At the transition-state theory on r2SCAN+rVV10 level, the reaction Hf(NMe2)4 → C8H23HfN4* + H* (by C-H scission; Hf(NMe2)4 = tetrakis(dimethylamido)hafnium) at a full inhibitor layer of 1,2,4-triazole (bound by triazole → C2H3N3*; 3.8 per nm²) on clean Ru(0001) surface (1.57 nm² cell, gas at 10 Pa) (remark: not checked against measurements; with estimated vibrations) shows an activation energy for reaction out of the adsorbed state from the Arrhenius equation at 250 °C of 0.12 eV, a log10 of the forward prefactor in s⁻¹ at 250 °C, with the adsorbed state as the initial state of 8.6, a log10 of the first-order rate constant for reaction of the adsorbed species, in s⁻¹, at 250 °C of 7.4, a decadic logarithm of the reverse reaction rate constant, k in s⁻¹, at 250 °C of 10.9 and a log10 of the probability of reaction per gas-surface collision at 250 °C of -3.7.
According to r²SCAN, N on O's site in amorphous Ga-Zn oxide (Ga:Zn = 5:1) (at an O site originally bonded to Ga at 1.82 Å, Ga at 1.84 Å, Ga at 1.95 Å) (remark: a learned potential made the glass; not checked against measurements, and a related check on crystals missed; one site in one model; may include the glass's own relaxation; includes a lasting rearrangement of the glass) has a transition level ε(−1/+1) measured from the VBM of 1.60 eV.
According to r2SCAN+rVV10, SiMeCl3 adsorbed on TiN(111), with a full layer of NH in the places of the next N (coverage 1.08 per nm², intact) (remark: not checked against measurements; an idealized termination) has an electronic adsorption energy ΔE_ads, exothermic negative of -0.46 eV.
At the r2SCAN+rVV10 level, the reaction O-[C3H9Si]* + InCp → O-In* + [C3H9Si]C5H5 (InCp = (cyclopentadienyl)indium) at a full inhibitor layer of (dimethylamino)trimethylsilane (bound by SiMe3(NMe2) + H* → SiC3H9* + C2H7N; 2.8 per nm²) on amorphous SiO2 with 4.1 OH per nm² (1.45 nm² cell) (remark: not checked against measurements; one patch of a glass that a learned potential made; the slab has a lower form) shows a transition-state level, with the zero of energy at the separated reactants of 2.07 eV, a barrier height measured from the adsorbed state of 2.51 eV, a reaction energy before product desorption, relative to the separated reactants of 0.78 eV and a reaction energy from the separated reactants to the separated products of 1.25 eV.
According to ωB97M-V//ωB97X-D3(BJ), the gas-phase dissociative ionization e⁻ + AlMeI2 → AlI2 + CH3⁺ + 2 e⁻ (remark: not checked against measurements) has a 0 K thermochemical limit for the reaction of 13.22 eV.
At the r2SCAN-D4//ωB97X-D3(BJ) level, gaseous CHFCl2 (name: dichlorofluoromethane) (remark: this method's mean absolute error is over its lab check's limit) shows an ionisation energy (vertical) of 11.39 eV.
According to ωB97M-V/SMD//B3LYP-D4, aqueous-phase oxidation by peroxyacetic acid of the Si-Si bond in silicon modeled as a SiH2(OH)-SiH2F cluster (3 further explicit waters, etchant at 1 mol/L, multistep oxidation) (remark: this method missed its lab check) has a Gibbs free energy of association of the separated reactants into the reactant complex at 25 °C of 12.5 kJ/mol, a Gibbs free energy of the intermediate (bond intact) relative to the separated reactants at 25 °C of 32.4 kJ/mol, a TS2 free energy at 25 °C referenced to infinitely separated reactants (Si-O bond making, Si-Si and O-O bond breaking) of 64.2 kJ/mol and a ΔG of the product complex vs. separated reactants (25 °C) of -560.1 kJ/mol.
According to ωB97M-V//ωB97X-D3(BJ), the gas-phase dissociation PHF2⁺ → PF2⁺ + H (remark: not checked against measurements) has a dissociation energy at 0 K of 1.53 eV.